{"formula": "amorphous InGaZnO4 quenched at 270 K/ps", "case": "Ga atom (bonded to 4 O at 1.82 to 1.91 Å), defect-free, melt-quenched sample 8", "xc": "HSE06 on r²SCAN geometries", "remark": "such values missed their lab check; a learned potential made the glass", "⁷¹Ga quadrupole coupling constant (C_Q) [MHz]": -21.0}